DFT results

Within HSE06, a Sc dopant on a Hf site complexed with a missing O atom (ScHf–VO) in monoclinic hafnium oxide in P2_1/c, no. 14 (charge 0, spin 1/2, on the O site with 3 Hf at a mean 2.08 Å, about C1 symmetry, nucleus: Hf with 6 O at 2.03 to 2.22 Å, with the most spin) (remark: hardly checked against measurements for such a metal; the orbital term is left out, and may be large; the isotropic part lacks core polarization) is found to have an A_iso(¹⁷⁷Hf) of 175 MHz and an axial part (A∥ − A_iso)/2 of the ¹⁷⁷Hf hyperfine tensor of 13.5 MHz.